{"formula": "Si", "sg": "Fd3̄m", "case": "under [211] uniaxial tensile stress", "xc": "RPBE", "remark": "not checked against measurements", "critical engineering strain εc at peak tensile stress [%]": 20}
{"formula": "Rh", "sg": "Fm3̄m", "case": "under [110] uniaxial tensile stress", "xc": "RPBE", "remark": "not checked against measurements", "critical engineering strain εc at peak tensile stress [%]": 10}
{"formula": "BAs", "sg": "F4̄3m", "case": "under [111] uniaxial tensile stress", "xc": "DFT (PBEsol)", "remark": "not checked against measurements", "critical engineering strain εc at peak tensile stress [%]": 15}
{"formula": "SiC", "sg": "F4̄3m", "case": "under [110] uniaxial tensile stress", "xc": "r2SCAN meta-GGA", "remark": "not checked against measurements", "critical engineering strain εc at peak tensile stress [%]": 30}
{"formula": "Ru", "sg": "P6₃/mmc", "case": "under [21̄1̄0] uniaxial tensile stress", "xc": "DFT (PBEsol)", "remark": "not checked against measurements", "critical engineering strain εc at peak tensile stress [%]": 12.5}
{"formula": "RuAl", "sg": "Pm3̄m", "case": "under [111] uniaxial tensile stress", "xc": "RPBE", "remark": "not checked against measurements; in r2SCAN an instability sets in before the peak", "critical engineering strain εc at peak tensile stress [%]": 17.5}
{"formula": "Mo", "sg": "Im3̄m", "case": "under [100] uniaxial tensile stress", "xc": "r2SCAN meta-GGA", "remark": "not checked against measurements", "critical engineering strain εc at peak tensile stress [%]": 12.5}
{"formula": "Al₂O₃", "sg": "R3̄c", "case": "corundum-type, [101̄1] tensile loading, remaining stresses kept at zero", "xc": "DFT (PBEsol)", "remark": "not checked against measurements", "critical engineering strain εc at peak tensile stress [%]": 15}
{"formula": "Ge", "sg": "Fd3̄m", "case": "under [111] uniaxial tensile stress", "xc": "DFT (PBEsol)", "remark": "not checked against measurements", "critical engineering strain εc at peak tensile stress [%]": 18.7}
{"formula": "SiO₂", "sg": "P3₁21", "case": "alpha-quartz form, [101̄1] tensile test, cell otherwise relaxed", "xc": "DFT (PBEsol)", "remark": "not checked against measurements; the indices depend on the axes' setting, which may be turned 180° about c from the usual one", "critical engineering strain εc at peak tensile stress [%]": 32.5}
{"formula": "Si₃N₄", "sg": "P6₃/m", "case": "β-Si₃N₄ structure, uniaxial tensile stress along [101̄0]", "xc": "RPBE", "remark": "not checked against measurements; the crystal gives way abruptly", "critical engineering strain εc at peak tensile stress [%]": 21.2}